With r²SCAN, we obtain for monoclinic AgGeTaO5 (C2/c) a closest Ge–O contact distance of 1.75 angstrom, a closest Ta–O contact distance of 1.95 angstrom and a closest Ag–O contact distance of 2.39 angstrom. Calculations on monoclinic NiPS3 (C2/m) with r²SCAN+rVV10 yield a closest P–S contact distance of 2.04 angstrom and a closest Ni–S contact distance of 2.44 angstrom. With r²SCAN, we obtain for Hf2N (P-3m1) a closest Hf–N contact distance of 2.26 angstrom. With r²SCAN+U, we obtain for Sr3MnTiO7 (I4mm) a closest Mn–O contact distance of 1.90 angstrom, a closest Ti–O contact distance of 1.93 angstrom and a closest Sr–O contact distance of 2.49 angstrom. With r²SCAN+rVV10, we obtain for tetragonal Pr2BiN (P4/nmm) a closest Pr–N contact distance of 2.30 angstrom and a closest Pr–Bi contact distance of 3.37 angstrom. With r²SCAN+U, we obtain for orthorhombic Mn2FeO5 (Cmcm) a closest Mn–O contact distance of 1.86 angstrom and a closest Fe–O contact distance of 1.91 angstrom. With r²SCAN, we obtain for BiCu6O8 (Fm-3m) a closest Cu–O contact distance of 1.93 angstrom and a closest Bi–O contact distance of 2.33 angstrom. Calculations on rhombohedral Ca4CoO6 (R-3c) with r²SCAN+U yield a closest Co–O contact distance of 1.92 angstrom and a closest Ca–O contact distance of 2.28 angstrom.